Simulation summary

When IrIn₂ (space group Fddd) is calculated with r²SCAN, the magnetic moment is 0.00 μB per atom.
When CaCd₃ (space group P6₃/mmc) is calculated with r²SCAN, the density is 6.46 g/cm³, the cohesive energy is 1.60 eV/atom and the states at Fermi level is 0.374 per eV per atom.
We ran r2SCAN+rVV10, averaged at 300 K on ilmenite TiSnO₃ and found that its mean hole mass is 0.46 mₑ.
We ran r²SCAN on LiGe (space group I4₁/a) and found that its width of the hyperbolic range of photon energy is 0.00 eV, its chroma C* is 2, its lightness L* is 77, its redness a* is -1, its yellowness b* is 2 and its share of sunlight that a flat surface absorbs is 49 %.
We ran rev-vdW-DF2 on HfBH (space group R-3m) (species: O2) and found that its energy given off on taking up O2 is 9.56 eV per molecule and its mass that the first step takes up as O2 is 8.4 %.
When Sb₃O₃(BO₃) (space group P6₃/m) is calculated with r²SCAN, the magnetic moment is 0.00 μB per atom.
We ran HSE on Y₂(CO₃)₃ (space group Cm) and found that its formation energy is -2.31 eV per atom.
We ran r2SCAN+D4 on TaNbO₂Br₄ (space group P1) and found that its magnetic moment is 0.00 μB per atom.